According to PBEsol ΔSCF on HSE06+D3(BJ) geometries, an added F atom (bonded to 3 Mo at 2.17 to 2.21 Å; 1.9 Å into the monolayer MoS2 from the interface) at an S vacancy with added 2 F (charge +2; 1.2 Å into the monolayer MoS2 from the interface) in a stack of 1L MoS$_2$ covered by amorphous SiO$_2$ (remark: atoms' shifts narrowly missed their lab check; one small model of the interface; a final state kept from drawing electrons into an empty level) has a F 1s BE with respect to the VBM of monolayer MoS$_2$ (calibrated to one measured peak) of 685.99 eV.

According to HSE06 ΔSCF on r2SCAN+rVV10 geometries, a surface F atom (bonded to Al; 0.1 Å below the adsorbate-free surface's top heavy atom; F-Al 1.68 Å) beside intact adsorbed HCl on AlN(0001), with three F for every four top Al atoms (coverage 1.00 per nm²) (remark: its lab check passed, but had no case like this; the slab has an unscreened polarization field; the slab's own field lowers the top's lines by roughly 0.55 eV against the substrate's; at best metastable, as a reacted form is lower; a bond of the surface opens) has a binding energy E$_b$ of the fluorine 1s level with respect to the vacuum level of the surface without adsorbates (calibrated to one measured line) of 690.80 eV.

At the HSE06 ΔSCF on r2SCAN+rVV10 geometries level, an F atom (in F2HOTi; bonded to Ti; accepting an H bond from O; one of 2 alike) of the adsorbed product of the step O-TiF3* + H2O → O-TiF2(OH)* + HF (earlier: TiF4 binds at O-H and loses F as HF) on TiO$_2$(001) (anatase, hydroxylated, terminal OH at 4.7 nm⁻²) (adsorbed at an areal density of 0.78/nm²) (remark: its lab check passed, but had no case like this; the real surface's full reconstruction is left out; the product may have lower forms) shows a binding energy E$_b$ of the fluorine 1s level with respect to the vacuum level of the surface without adsorbates (calibrated to one measured line) of 690.02 eV.

At the r2SCAN ΔSCF on r2SCAN+rVV10 geometries level, a surface F atom (bonded to 2 Hf; 3.3 Å below the adsorbate-free surface's top heavy atom) beside adsorbed atomic O on monoclinic HfO$_2$ ($\bar{1}$11) surface after fluorination (18.3 × 10¹⁴ F atoms/cm²) (adsorbed at an areal density of 0.76/nm²) (remark: its lab check passed, but had no case like this; the surface is metastable, as it has a lower form; a bond of the surface opens) shows a binding energy E$_b$ of the fluorine 1s level with respect to the vacuum level of the surface without adsorbates (calibrated to one measured line) of 693.13 eV.